Computed values

Q: What does LDA give for MnPtSe₂S₂ (P2/m, no. 10) (remark: not the ground state; doubtful: it includes the strain energy of another functional's geometry)?
A: The mixing energy relative to MnPtSe₄ and MnPtS₄ in the P2/m structure is 3.139 meV per atom.

Q: What does MACE-MPA-0 (machine-learned potential) give for MnPtSe₃S (Pm, no. 6) (remark: doubtful: it includes the strain energy of another functional's geometry)?
A: The mixing energy relative to MnPtSe₄ and MnPtS₄ in the P2/m structure is 4.479 meV per atom.